Calculated properties

crystal  case  theory  remark  result
NEt3 adsorbed on amorphous SiO2 with 4.1 F per nm²  coverage 0.69 per nm², intact  rev-vdW-DF2//r²SCAN+rVV10  not checked against measurements; one small patch, and a learned potential made the glass; the surface is metastable, as it has a lower form  adsorption energy (negative if bound) -0.52 eV
C2H2 adsorbed on Ru(0001), with a quarter layer of O in hcp hollows (2×2)  coverage 0.99 per nm², intact  r²SCAN+rVV10  not checked against measurements  adsorption energy (negative if bound) -2.81 eV
EtSH adsorbed on bare monoclinic HfO2(-111)  coverage 0.76 per nm², intact  ωB97M-V//r²SCAN+rVV10  not checked against measurements; at best metastable, as a reacted form is lower in r2SCAN+rVV10  adsorption energy (negative if bound) -1.15 eV
AlEt3 adsorbed on Si(111), with one H on each top Si atom  coverage 0.87 per nm², intact  r²SCAN+rVV10  not checked against measurements; counts from the monomer, though the vapour can be largely dimers  adsorption energy (negative if bound) -0.56 eV
BCl3 adsorbed on Mo(321) precovered with 23.4 B per nm²  1.11 nm² cell  optB88-vdW//rev-vdW-DF2  the same calculation in rev-vdW-DF2 missed its lab check on clean surfaces; the surface itself rearranges; the layer rearranges into a lower form than its reference; an adsorbed state may be short-lived; the layer has a lower arrangement that the search missed  adsorption energy (negative if bound) -0.80 eV; change in adsorption energy from the clean surface (positive if weaker) 1.53 eV
TiCl₄ adsorbate on a clean amorphous Al₂O₃ substrate  coverage 0.90 per nm², intact  RPBE-D3//r²SCAN+rVV10  not checked against measurements; one small patch, and a learned potential made the glass; at best metastable, as a reacted form is lower in r2SCAN+rVV10  adsorption energy (negative if bound) -1.96 eV